revPBE+D3(BJ) predicts that AgTe3 in Im-3m (+1.5% uniaxial strain along [111]) (remark: doubtful) has a D(E) averaged from about 0.2 eV below to about 0.2 eV above EF of 0.414 states/eV per atom and a ⟨vF⟩ of 8.084 10⁵ m/s.
DFT-PBE gives SnSiGe2 in P3m1 (-1% biaxial strain in the (0001) plane) a D(E) averaged from about 0.2 eV below to about 0.2 eV above EF of 0.089 states/eV per atom, a strain-induced change in total energy of 2.420 meV atom⁻¹ and an average of the two in-plane principal stresses (tension taken as positive) of -1.399 GPa.
DFT-PBE predicts that Pd2GeSi2 in I4/mmm has a D(E) averaged from about 0.2 eV below to about 0.2 eV above EF of 0.308 states/eV per atom.
DFT-PBEsol predicts that potassium hexachloromolybdate(IV) in Fm-3m has a D(E) averaged from about 0.2 eV below to about 0.2 eV above EF of 0.542 states/eV per atom and a spin polarization around the Fermi energy of 100 %.
DFT-PBEsol gives CuIn in P-3m1 (on the lattice of AuIn) a D(E) averaged from about 0.2 eV below to about 0.2 eV above EF of 0.415 states/eV per atom.
GFN1-xTB (tight binding) gives Si2CGe in R3m (+1.5% uniaxial strain along [11-20]) a D(E) averaged from about 0.2 eV below to about 0.2 eV above EF of 0.108 states/eV per atom, a strain-induced change in total energy of 1.500 meV atom⁻¹ and a uniaxial normal stress (compression negative) of 2.036 GPa.
DFT-PBEsol predicts that AlCo2Ni in P21/m has a D(E) averaged from about 0.2 eV below to about 0.2 eV above EF of 0.890 states/eV per atom, a spin polarization around the Fermi energy of -37.12 % and a maximum spin magnetic moment on a single atom of 1.291 μB.
AM05 predicts that MoAg in Cmmm (-1.5% uniaxial strain along [100]) has a D(E) averaged from about 0.2 eV below to about 0.2 eV above EF of 0.671 states/eV per atom, a ⟨vF⟩ of 5.628 10⁵ m/s, a strain-induced change in total energy of 0.410 meV atom⁻¹ and a uniaxial normal stress (compression negative) of -0.735 GPa.
DFT-PBEsol predicts that CdHgS2 in P4/mmm has a D(E) averaged from about 0.2 eV below to about 0.2 eV above EF of 0.266 states/eV per atom and a ⟨vF⟩ of 5.495 10⁵ m/s.
DFT-PBEsol predicts that FeNi7 in C2/m has a D(E) averaged from about 0.2 eV below to about 0.2 eV above EF of 1.247 states/eV per atom, a spin polarization around the Fermi energy of -73.13 % and a maximum spin magnetic moment on a single atom of 2.733 μB.
DFT (LDA) gives PdSn in P63/mmc a D(E) averaged from about 0.2 eV below to about 0.2 eV above EF of 0.498 states/eV per atom and a ⟨vF⟩ of 7.650 10⁵ m/s.
DFT-PBE predicts that inverse perovskite Sc3InN has a D(E) averaged from about 0.2 eV below to about 0.2 eV above EF of 0.495 states/eV per atom.